B2GP-PLYP-D3(BJ)//ωB97X-D3(BJ) gives the gas-phase ion-pair formation e⁻ + Ni(MeCp)F → Ni(MeCp)⁺ + F⁻ + e⁻ (remark: not checked against measurements; a ground state's spin is unsure) a thermodynamic energy threshold E_thr at 0 K of 8.52 eV.

DLPNO-CCSD(T)/CBS//B3LYP-D4 plus ωB97M-V/SMD solvation gives aqueous Si–Si bond cleavage in Si(OH)3-SiH3 (a cluster model of silicon) by H2O with the assistance of HF (explicit solvation by 3 further H2O, 1 mol dm⁻³ etchant, by an associative mechanism) (remark: this method missed its lab check) a Gibbs free energy of the reactant complex relative to the separated reactants at 25 °C of 22.9 kJ mol⁻¹, a free energy of the adduct intermediate relative to the isolated reactants at 25 °C of 68.7 kJ mol⁻¹, a ΔG(TS2) vs. separated reactants (Si–Si cleavage, 5 H transfers, 25 °C) of 119.7 kJ mol⁻¹ and a Gibbs free energy change from the separated reactants to the product complex at 25 °C of -88.1 kJ mol⁻¹.

ωB97M-V/SMD//B3LYP-D4 gives the fourth transition state in the aqueous cleavage of the Si-O bond of Si(NHSiH3)2(OH)-OSiH3 (a cluster model of silicon oxynitride) by acid hydrolysis with H3O⁺ (3 further explicit waters, etchant at 1 mol/L, associative path; at this point: 2 H transfers) a Wiberg bond order (WBO) of the silicon–oxygen bond to the leaving group of 0.45, a charge of the central Si in Knizia's intrinsic atomic orbital scheme of 1.78 e and a leaving O atom charge (IAO) of -0.91 e.

r²SCAN+rVV10 predicts that an O atom (bonded to O and Ga of the surface) of adsorbed atomic O on amorphous InGaZnO4 surface at a coverage of 6.9 OH per nm² (at a coverage of 0.86/nm²) (remark: one small patch, and a learned potential made the glass; the surface is metastable, as it has a lower form; a bond of the surface opens) has a d(O–O) to the surface of 1.49 Å, a distance from adsorbate O to the bonded surface Ga atom of 1.87 Å and a Δz above the uppermost heavy atom of the adsorbate-free surface of 0.3 Å.

rev-vdW-DF2 gives the band of the Si-O stretch of O bonded to three Al and Si (mixed with the skeletal bend at Al bonded to six O; symmetric Al-O stretch of O bonded to three Al and Si; one mode per cell) at the reacting site after the step SiMe3(NMe2) → SiMe3* + NMe2* on (0001)-oriented α-Al2O3 with a bare surface (A_cell = 1.4 nm²) (remark: the product may have lower forms) a mean bond length ⟨r⟩ of the stretching bonds of 1.790 Å.

optB88-vdW//rev-vdW-DF2 predicts that SiH3I adsorbed on silicon-terminated C54-TiSi2(111) after deposition of 15.4 at./nm² of silicon (lateral cell area: 1.36 nm²) (remark: the same calculation in rev-vdW-DF2 missed its lab check on clean surfaces; the layer is metastable) has a chemisorption or physisorption energy (negative if bound) of -0.58 eV.

PBEsol + non-self-consistent spin-orbit coupling on rescaled r²SCAN geometries predicts that a freestanding 1.1-nm-thick (100)-oriented thin film of CoSi (P213) (20-atomic-layer slab, both sides Co/Si-terminated and cleaved 0.87 Å above the next Co/Si plane, top side covered by an ordered F overlayer (5.2 atoms nm⁻²), at 300 K, current parallel to the less conductive in-plane <100> axis) (remark: not checked against measurements; functionals differ widely on its moments) has a ballistic-limit G/W (chemical potential shift Δμ = -0.2 eV) of 3.60 G₀/nm, a ballistic-limit G/W (chemical potential shift Δμ = -0.1 eV) of 3.41 G₀/nm, a ballistic-limit G/W (chemical potential shift Δμ = +0.1 eV) of 3.75 G₀/nm and a ballistic-limit G/W (chemical potential shift Δμ = +0.2 eV) of 2.99 G₀/nm.

r²SCAN+rVV10//rev-vdW-DF2 predicts that the reaction SiBr3CH3* → SiBr2CH3* + Br* on Si-terminated tetragonal WSi2(112) (remark: the same calculation in rev-vdW-DF2 missed its lab check) has an energy barrier for the surface reaction from the adsorbed initial state of 0.62 eV and a saddle-point energy with respect to the gaseous reactant of 0.08 eV.

transition-state theory on r²SCAN+rVV10 (no better than guessing on published processes) predicts that the initial uptake of bis(cyclopentadienyl)dimethylhafnium with no inhibitor on bare Cu(111) vs. hydroxylated monoclinic ZrO2(-111) (4.5 bridging OH nm⁻²) (precursor pressure of 10 Pa) (remark: this method missed its lab check on sticking probabilities; first steps on ideal surfaces, not a film's selectivity; the limits are for a further step that takes 1 s or no time; this approach missed its lab check on selectivity; uptake on Cu(111) may be too high) has a lower limit of log10 of the uptake-rate ratio Cu(111)/ZrO2 at 150 °C of -7.4, a lower limit of log10 of the uptake-rate ratio Cu(111)/ZrO2 at 250 °C of -8.1, a lower limit of log10 of the uptake-rate ratio Cu(111)/ZrO2 at 350 °C of -6.9, an upper limit of the log10 uptake-rate ratio Cu(111)/ZrO2 at 150 °C of -2.6, an upper limit of the log10 uptake-rate ratio Cu(111)/ZrO2 at 250 °C of -2.9 and an upper limit of the log10 uptake-rate ratio Cu(111)/ZrO2 at 350 °C of -2.6.

r²SCAN with semicore states gives a Zn atom (bonded to 4 O at 1.88 to 2.14 Å) in amorphous indium zinc oxide with an atomic In:Zn ratio of 5:1 (quenched structure 2, no defects) (remark: such values missed their lab check; a learned potential made the glass; the sign means little, as η is near 1) a QCC C_Q for Zn-67 of -23.8 MHz.

transition-state theory on ωB97M-V//r²SCAN+rVV10 predicts that the reaction [C2H3O2]* + Hf(NMe2)4 → NMe2* + [C2H3O2]Hf(NMe2)3 (Hf(NMe2)4 = tetrakis(dimethylamido)hafnium) at a full inhibitor layer of acetic acid (bound by AcOH + OH* → C2H3O2* + H2O; 3.4 per nm²) on a-SiO2 with a surface OH coverage of 4.1 per nm² (1.45 nm² slab cell, gas phase at 10 Pa) (remark: not checked against measurements; one patch of a glass that a learned potential made; the slab has a lower form; with estimated vibrations) has an Arrhenius activation energy of the gaseous product's desorption step, 250 °C of 1.03 eV and a log10 of the desorption rate constant of the gaseous product in s⁻¹ at 250 °C of 11.1.

RPBE + defect scattering theory gives Ti at the Al position (TiAl) in NbAl3 (I4/mmm) (Al on 4d in the ideal crystal, tetragonal D0_22 polymorph) (remark: not checked against measurements; only the initial slope, as a whole at.% may add far less; may not be converged with the cell's size) a direction-averaged residual resistivity per atomic percent in the dilute limit of 39.9 μΩ cm per at.%.

DFT (PBEsol) predicts that wz-GaN with a cation-site Sc concentration of 41.7% ((0001) film, biaxial strain ε = +3%, one quasi-random cation arrangement in a Ga28Sc20N48 cell) (remark: not checked against measurements) has a lattice constant a of 3.431 Å and a c-axis length of 4.947 Å.

HSE06 (relaxed in HSE06) predicts that H_i in a-In-Ga-Zn-O (In:Ga:Zn = 2:1:2) (realization no. 4 of the 161-atom cell, electron chemical potential at the CBM, atomic reference ½H2) (remark: a learned potential made the glass; not checked against measurements; includes a lasting rearrangement of the glass) has a formation energy of a hydroxyl with two nearby trapped electrons at the most stable site in charge state -1 of 0.09 eV.

transition-state theory on r²SCAN+rVV10 gives the reaction PhPO3H2 → C6H6O3P* + H* (by O-H scission, with the H going to the surface's N; PhPO3H2 = phenylphosphonic acid) on bare TiN(100) surface (1.16 nm² slab cell, gas phase at 10 Pa) (remark: this method missed its lab check on sticking probabilities; an upper limit; no saddle was found) a log₁₀ of the net reaction rate per surface site (s⁻¹) at 150 °C, side reactions ignored of 4.3, a log₁₀ of the net reaction rate per surface site (s⁻¹) at 250 °C, side reactions ignored of 4.3, a log₁₀ of the net reaction rate per surface site (s⁻¹) at 350 °C, side reactions ignored of 4.2 and a log₁₀ of the net reaction rate per surface site (s⁻¹) at 450 °C, side reactions ignored of 4.2.

transition-state theory on r²SCAN-D4//PBE0-D3(BJ) gives the gas-phase reaction SiH3Cl → SiHCl + H2 (remark: not checked against measurements) a log10 of the high-pressure-limit rate constant in s⁻¹ at 200 °C of -13.1, a log10 of the high-pressure-limit rate constant in s⁻¹ at 300 °C of -8.4 and a log10 of the high-pressure-limit rate constant in s⁻¹ at 400 °C of -5.0.

rev-vdW-DF2 gives NH3* → NH2* + H* on Rh(111) precovered with 6.0 N/nm² (lateral cell area: 1.01 nm²) (remark: this method missed its lab check on clean surfaces' barriers; the layer rearranges into a lower form than its reference; the layer has a lower arrangement that the search missed) an activation barrier for the back reaction starting from separately adsorbed products of 1.05 eV.

RPBE on rescaled r²SCAN geometries predicts that an extra F atom in amorphous MoN (in one cell, at the most stable site, with nearby atoms Mo 2.08, Mo 2.22, Mo 2.40 Å away, without zero-point energy) (remark: not checked against measurements; a most stable site has a host atom moved to another place, and a lower one may have been missed; a learned potential made the glass) has a solution energy E_sol at the lowest-energy site (per atom, referenced to F2 gas) of -2.94 eV.

r²SCAN on r²SCAN+rVV10 geometries gives the reaction Si-N + NH3 → Si-NH2 + H-N of one molecule with one Si-N bond in hydrogenated amorphous silicon carbon nitride (SiCN:H) with 21 at.% H (model composition Si46N32C26H28) (one typical 1.86 Å Si–N bond, bonded neighbours: 2 N and 2 C for the target Si, 3 Si for the outgoing N, whose back-bonds lie at 117° and 128° to the bond) (remark: not checked against measurements; the glass is a bond-switching model; other bonds change too; this glass's gap and easiest reactions may be those of defects; counted from a lower form of the glass) an insertion energy of the intact molecule from the gas phase to a site beside the bond in the empty glass of -0.31 eV.

harmonic transition-state theory on rev-vdW-DF2 predicts that CH3CH(C)CH3(a) → CH3C(C)CH3(a) + H(a) on CoAl(110)-Al/Co (remark: this method missed its lab check on barriers) has a decadic logarithm of the forward rate coefficient in s⁻¹ at 200 °C of 7.9, a decadic logarithm of the forward rate coefficient in s⁻¹ at 300 °C of 8.8, a decadic logarithm of the forward rate coefficient in s⁻¹ at 400 °C of 9.4 and a log10 of the site-normalized backward rate constant in s⁻¹ at unit coverages, 300 °C of 5.2.

PBEsol + defect scattering theory gives a Cu-site vacancy (VCu) in AlCu (C2/m) (Cu site, Wyckoff position 4i, nearest neighbor Al at 2.38 Å, β = 125°) (remark: not checked against measurements) a direction-averaged residual resistivity per atomic percent in the dilute limit of 3.12 μΩ cm per at.%.

PBEsol + Landauer transport gives N at the Σ13 (431)[-111] symmetric tilt grain boundary in bcc Mo (interstitial, 0.99 solute atoms per nm²) (remark: the same calculation in r2SCAN missed its lab check on pure metals' clean boundaries; may not be converged) a ΔRA relative to the clean boundary of 0.017 fΩ m², an AR of 0.788 fΩ m², a R̄ of 49.2 % and a G/A (Landauer) of 0.6240 ×10¹⁵ S/m².

HSE06 on r²SCAN geometries gives SnO2 (P42/mnm) doped on the Sn site at an atomic ratio Ta/(Ta+Sn) of 4.17% (1.1×10²¹ cm⁻³) (periodically repeated neutral dopants, lattice constants fixed at the undoped r2SCAN values, no SOC) (remark: not checked against measurements) a dopant-induced VB edge shift (host-core reference) of -0.041 eV, a remaining spectral weight at the top of the valence band of 99 %, a Ta character at the top of the valence band of 0.0 %, a shift of the conduction band minimum on doping, referenced to the host atomic cores of -0.029 eV, a Bloch spectral weight of the CB edge of 97 % and a Ta character of the CBM of 1.0 %.

RPBE on rescaled r²SCAN geometries gives a freestanding 1.07-nm-thick (100)-oriented thin film of Cu (Fm-3m) (6-atomic-layer slab, ordered O adsorption on the top side at a coverage of 7.8 × 10¹⁴ atoms/cm², conduction along [011] at 300 K) (remark: not checked against measurements) a ballistic conductance per unit width G/W of 11.7 G₀/nm, a ballistic conductance per unit cross-sectional area of 0.823 ×10¹⁵ S/m², a per-area ballistic conductance ratio (G/A)/(G/A)_bulk of 0.736, a σ/σ_bulk (same constant τ) of 0.579 and a ballistic conductance normalized to the clean-film value in the same crystallographic direction of 0.750.

DFT (PBEsol) gives rutile TiO2 with 4 interstitial H and 1 Ti vacancy in 8 formula units (most stable of the configurations tested, unstressed P1 structure, axes as in ideal rutile with a ≤ b) (remark: not checked against measurements; the cell is polar, so this may be a frozen ferroelectric's response; undoped rutile TiO2 comes out much too soft; includes local shifts around the defects) a P_ionic from formal oxidation states of 14.7 μC cm⁻².

DFT (PBEsol) predicts that the band of the Ge-H stretch of GeH bonded to three Si (mixed with the Ge-H stretch of GeH bonded to Ge and two Si; one mode per cell) on hydrogen-covered (100) face of Si0.5Ge0.5 (2×1 phase, one H bound to each dimer atom) (A_cell = 1.2 nm²) (remark: not checked against measurements; one random arrangement of the alloy) has an IR band intensity per simulation cell (electric field along the surface normal) of 44 km/mol.

harmonic transition-state theory on rev-vdW-DF2 gives the reaction OH* → H* + O* on Si-terminated hexagonal MoSi2(10-11) (remark: this method missed its lab check on barriers) a decadic logarithm of the forward rate coefficient in s⁻¹ at 200 °C of 5.7, a decadic logarithm of the forward rate coefficient in s⁻¹ at 300 °C of 7.0, a decadic logarithm of the forward rate coefficient in s⁻¹ at 400 °C of 8.0 and a log10 of the site-normalized backward rate constant in s⁻¹ at unit coverages, 300 °C of 3.7.

transition-state theory on optB88-vdW//r²SCAN+rVV10 gives the reaction AlMe3 → C3H8Al* + H* (by C-H scission; AlMe3 = trimethylaluminium) at a full inhibitor layer of aniline (bound by aniline → C6H6N* + ½ H2; 1.9 per nm²) on clean (0001) facet of Ru (1.57 nm² slab cell, gas phase at 10 Pa) (remark: not checked against measurements; an unconfirmed saddle; assumes that the H is carried off; other bonds change too; with estimated vibrations) a log₁₀ of the net reaction rate per surface site (s⁻¹) at 150 °C, side reactions ignored of 4.5, a log₁₀ of the net reaction rate per surface site (s⁻¹) at 250 °C, side reactions ignored of 4.4 and a log₁₀ of the net reaction rate per surface site (s⁻¹) at 350 °C, side reactions ignored of 4.4.

PBEsol on r²SCAN+rVV10 geometries gives a tetragonal P4mm PbTiO3(001) ferroelectric capacitor with Pt(001) electrodes under short-circuit boundary conditions (17 cation planes thick, ending in TiO2, fcc Pt strained to fit the film, abrupt single-domain model, with Nb in place of all the outermost cations at its top interface, at the bottom electrode) (remark: the same calculation in r2SCAN+rVV10 missed its lab check; a band edge may be pinned at the Fermi level; includes any change in the interface's bonding) a Δφ_Bn on switching P from pointing toward the electrode to pointing away from it of 0.34 eV.

r²SCAN+rVV10 predicts that a C atom (bonded to 3 H and N; one of 8 alike) of intact adsorbed Zr(NMe2)4 on uncovered (111) face of iridium (at a coverage of 0.98/nm²) has a shortest C–H bond length of 1.09 Å, a largest bond length d(C–H) of 1.11 Å, a length of the C–N bond of 1.47 Å and a Δz above the uppermost heavy atom of the adsorbate-free surface of 2.9 Å.

DFT (r2SCAN) gives Os on Nb's site at the top of the slip by 1/2[1-11] on (110) in Nb (Im-3m) (remark: not checked against measurements) a segregation energy at the site closest to the fault plane (negative = bound) of 0.362 eV, a segregation energy at the lowest-energy site near the fault (negative = bound) of 0.007 eV and a Δγ per 1% of sites (dilute random solution estimate) of 21.1 mJ/m².

hybrid DFT (HSE06) predicts that the O2 interstitial in amorphous In-Ga oxide with a cation ratio of In:Ga = 1:5 (at the edge of a void, where it stays an S = 1 O2 molecule at net charge 0, neither O attached to a metal atom) (remark: a learned potential made the glass; not checked against measurements, and a related check on crystals missed; one site in one model; includes a lasting rearrangement of the glass) has a correlation energy U including structural relaxation of 0.36 eV.